## YFBr$_2$, 2D slab
HSEsol results
ionization potential: 8.30 eV